Calculated properties

Calculations on the gas-phase reaction SnCl2(NH2Me) → SnCl2 + MeNH2 with a collision-limit estimate on ωB97M-V//PBE0-D3(BJ) (remark: not checked against measurements) yield a log10(k∞,max/s⁻¹) at 200 °C of 6.3, a log10(k∞,max/s⁻¹) at 300 °C of 8.3 and a log10(k∞,max/s⁻¹) at 400 °C of 9.7.
Calculations on the gas-phase reaction TeH(NHMe) → TeH + NHMe with a collision-limit estimate on PBE0-D3(BJ) (remark: not checked against measurements; spin-orbit coupling is treated only roughly) yield a log10(k∞,max/s⁻¹) at 200 °C of -2.5, a log10(k∞,max/s⁻¹) at 300 °C of 1.0 and a log10(k∞,max/s⁻¹) at 400 °C of 3.4.
Calculations on the gas-phase reaction Ga(OAc) → Ga + OAc with a collision-limit estimate on ωB97M(2)//PBE0-D3(BJ) (remark: not checked against measurements) yield a log10(k∞,max/s⁻¹) at 200 °C of -34.4, a log10(k∞,max/s⁻¹) at 300 °C of -25.5 and a log10(k∞,max/s⁻¹) at 400 °C of -19.3.
With a collision-limit estimate on PBE0-D3(BJ), we obtain for the gas-phase reaction GeF4(OMe2) → GeF4 + Me2O (remark: not checked against measurements; at the collision or kT/h limit) a log10(k∞,max/s⁻¹) at 200 °C of 13.0.
Calculations on the gas-phase reaction Nb(iPr)F4 → NbF4 + iPr with a collision-limit estimate on CCSD(T)//PBE0-D3(BJ) (remark: not checked against measurements) yield a log10(k∞,max/s⁻¹) at 200 °C of -4.5, a log10(k∞,max/s⁻¹) at 300 °C of -0.3 and a log10(k∞,max/s⁻¹) at 400 °C of 2.6.
Calculations on the gas-phase reaction SnMe(OH)3 → SnMe(OH)2 + OH with a collision-limit estimate on r²SCAN-D4//PBE0-D3(BJ) (remark: not checked against measurements) yield a log10(k∞,max/s⁻¹) at 200 °C of -22.1, a log10(k∞,max/s⁻¹) at 300 °C of -15.0 and a log10(k∞,max/s⁻¹) at 400 °C of -10.1.
Calculations on the gas-phase reaction Zr(NMe2)3(OSiH3) → Zr(NMe2)2(OSiH3) + NMe2 with a collision-limit estimate on r²SCAN-D4//PBE0-D3(BJ) (remark: not checked against measurements) yield a log10(k∞,max/s⁻¹) at 200 °C of -17.8, a log10(k∞,max/s⁻¹) at 300 °C of -11.2 and a log10(k∞,max/s⁻¹) at 400 °C of -6.6.
With a collision-limit estimate on PBE0-D3(BJ), we obtain for the gas-phase reaction AlMe2(CF3) → AlMe2 + CF3 (remark: not checked against measurements) a log10(k∞,max/s⁻¹) at 200 °C of -17.4, a log10(k∞,max/s⁻¹) at 300 °C of -11.2 and a log10(k∞,max/s⁻¹) at 400 °C of -6.9.
Calculations on the gas-phase reaction MoCl4(NMe2) → MoCl3(NMe2) + Cl with a collision-limit estimate on r²SCAN-D4//PBE0-D3(BJ) (remark: not checked against measurements) yield a log10(k∞,max/s⁻¹) at 200 °C of -11.1, a log10(k∞,max/s⁻¹) at 300 °C of -6.2 and a log10(k∞,max/s⁻¹) at 400 °C of -2.8.
With a collision-limit estimate on ωB97M(2)//PBE0-D3(BJ), we obtain for the gas-phase reaction TiCl(NMe2)3 → TiCl(NMe2)2 + NMe2 (remark: not checked against measurements) a log10(k∞,max/s⁻¹) at 200 °C of -17.5, a log10(k∞,max/s⁻¹) at 300 °C of -10.8 and a log10(k∞,max/s⁻¹) at 400 °C of -6.2.
With a collision-limit estimate on PBE0-D3(BJ), we obtain for the gas-phase reaction ZnBr → Zn + Br (remark: not checked against measurements) a log10(k∞,max/s⁻¹) at 200 °C of -5.0, a log10(k∞,max/s⁻¹) at 300 °C of -1.7 and a log10(k∞,max/s⁻¹) at 400 °C of 0.6.
With a collision-limit estimate on ωB97M(2)//PBE0-D3(BJ), we obtain for the gas-phase reaction Mo(OiPr)5 → Mo(OiPr)4 + OiPr (remark: not checked against measurements; a ground state's spin is unsure) a log10(k∞,max/s⁻¹) at 200 °C of -15.7, a log10(k∞,max/s⁻¹) at 300 °C of -9.4 and a log10(k∞,max/s⁻¹) at 400 °C of -4.9.
Calculations on the gas-phase reaction ZnMe(SH) → ZnMe + SH with a collision-limit estimate on PBE0-D3(BJ) (remark: not checked against measurements) yield a log10(k∞,max/s⁻¹) at 200 °C of -22.8, a log10(k∞,max/s⁻¹) at 300 °C of -15.9 and a log10(k∞,max/s⁻¹) at 400 °C of -11.1.
Calculations on the gas-phase reaction AlMe2Cl → AlMe2 + Cl with a collision-limit estimate on ωB97M(2)//PBE0-D3(BJ) (remark: not checked against measurements) yield a log10(k∞,max/s⁻¹) at 200 °C of -40.2, a log10(k∞,max/s⁻¹) at 300 °C of -30.3 and a log10(k∞,max/s⁻¹) at 400 °C of -23.3.
With a collision-limit estimate on ωB97M(2)//PBE0-D3(BJ), we obtain for the gas-phase reaction BiMe2(NH2) → BiMe2 + NH2 (remark: not checked against measurements) a log10(k∞,max/s⁻¹) at 200 °C of -8.8, a log10(k∞,max/s⁻¹) at 300 °C of -4.2 and a log10(k∞,max/s⁻¹) at 400 °C of -1.1.
Calculations on the gas-phase reaction [Lu(OH)3]2 → 2 Lu(OH)3 with a collision-limit estimate on PBE0-D3(BJ) (remark: not checked against measurements) yield a log10(k∞,max/s⁻¹) at 200 °C of -12.8, a log10(k∞,max/s⁻¹) at 300 °C of -7.3 and a log10(k∞,max/s⁻¹) at 400 °C of -3.5.
Calculations on the gas-phase reaction Mg(nacnac)2 → Mg(nacnac) + nacnac (nacnac: N,N'-dimethyl-2,4-pentanediiminato) with a collision-limit estimate on r²SCAN-D4//PBE0-D3(BJ) (remark: not checked against measurements) yield a log10(k∞,max/s⁻¹) at 200 °C of -27.8, a log10(k∞,max/s⁻¹) at 300 °C of -19.2 and a log10(k∞,max/s⁻¹) at 400 °C of -13.1.
Calculations on the gas-phase reaction [AlCl2(OtBu)]2 → 2 AlCl2(OtBu) with a collision-limit estimate on PBE0-D3(BJ) (remark: not checked against measurements) yield a log10(k∞,max/s⁻¹) at 200 °C of -13.2, a log10(k∞,max/s⁻¹) at 300 °C of -7.2 and a log10(k∞,max/s⁻¹) at 400 °C of -3.0.
Calculations on the gas-phase reaction GaMe2(NEt2) → GaMe(NEt2) + Me with a collision-limit estimate on ωB97M-V//PBE0-D3(BJ) (remark: not checked against measurements) yield a log10(k∞,max/s⁻¹) at 200 °C of -17.2, a log10(k∞,max/s⁻¹) at 300 °C of -10.9 and a log10(k∞,max/s⁻¹) at 400 °C of -6.5.
With a collision-limit estimate on ωB97M-V//PBE0-D3(BJ), we obtain for the gas-phase reaction TiCl3(NHEt) → TiCl3 + NHEt (remark: not checked against measurements; unsure, as CCSD(T) disagrees) a log10(k∞,max/s⁻¹) at 200 °C of -14.0, a log10(k∞,max/s⁻¹) at 300 °C of -8.3 and a log10(k∞,max/s⁻¹) at 400 °C of -4.2.
With a collision-limit estimate on PBE0-D3(BJ), we obtain for the gas-phase reaction RhCp(CO)(SMe2) → RhCp(SMe2) + CO (remark: not checked against measurements; a ground state's spin is unsure) a log10(k∞,max/s⁻¹) at 200 °C of -7.2, a log10(k∞,max/s⁻¹) at 300 °C of -2.6 and a log10(k∞,max/s⁻¹) at 400 °C of 0.7.
With a collision-limit estimate on r²SCAN-D4//PBE0-D3(BJ), we obtain for the gas-phase reaction Rh(allyl)(chd) → Rh(chd) + allyl (chd: 1,3-cyclohexadiene) (remark: not checked against measurements; a structure keeps a stray imaginary mode) a log10(k∞,max/s⁻¹) at 200 °C of -17.4, a log10(k∞,max/s⁻¹) at 300 °C of -10.8 and a log10(k∞,max/s⁻¹) at 400 °C of -6.2.
Calculations on the gas-phase reaction SeMe(OEt) → SeMe + OEt with a collision-limit estimate on ωB97M(2)//PBE0-D3(BJ) (remark: not checked against measurements) yield a log10(k∞,max/s⁻¹) at 200 °C of -6.5, a log10(k∞,max/s⁻¹) at 300 °C of -2.1 and a log10(k∞,max/s⁻¹) at 400 °C of 1.0.
Calculations on the gas-phase reaction ZnMe(OSiH3) → Zn(OSiH3) + Me with a collision-limit estimate on r²SCAN-D4//PBE0-D3(BJ) (remark: not checked against measurements) yield a log10(k∞,max/s⁻¹) at 200 °C of -15.7, a log10(k∞,max/s⁻¹) at 300 °C of -9.9 and a log10(k∞,max/s⁻¹) at 400 °C of -5.8.